First-principles data

* wurtzite AlN (P63mc), Hf on Al's site next to Li on Al's site, charge 0, spin 1/2, about C1 symmetry, nucleus: Al with 4 N at 1.87 to 1.91 Å, 1.91 Å from the atom with the most spin: PBEsol on HSE06 geometries ²⁷Al CQ 4.73 MHz, site spin magnetisation (Voronoi-cell integration) 0.002 electrons